Computed values

[r2SCAN + harmonic transition-state theory] Ta [Im-3m], He migration by the interstitial mechanism (remark: not checked against measurements; rough, as the barrier is comparable to kT): log10 of the diffusivity in m²/s (100 °C) = -8.5, log10 of the diffusivity in m²/s (400 °C) = -7.9, log10 of the diffusivity in m²/s (800 °C) = -7.6, activation energy of diffusion (Arrhenius slope at 400 °C) = 0.10 eV, log10 of the diffusion prefactor D0 in m²/s (400 °C) = -7.1